First-principles data

crystal  symmetry  method  ΔE_f [eV/atom]
Lu3YO8  Cm  PBEsol  -3.02
Ni3CuRh2  Cmmm  r2SCAN+rVV10  0.12
Ga4CdP4Te  R3m  PBEsol  -0.31
Y3Zn2Si  P4/mmm  r2SCAN  -0.46
Sb3Se2  R-3m  PBEsol  -0.12
SnPb5S4Se2  P-3m1  SevenNet-l3i5 (machine-learned potential)  -0.52
Ba4N2BrI  R-3m  LDA  -1.46
V2HfTaN4  Pmm2  r2SCAN+SOC  -1.32
In2AlAs3  P6322  MS1  -0.04
Be5Zr  P6/mmm  SevenNet-l3i5 (machine-learned potential)  -0.28
Sn2NiCu5  I4/mmm  r2SCAN  0.04
Rh3Cu  I4/mmm  LDA  0.05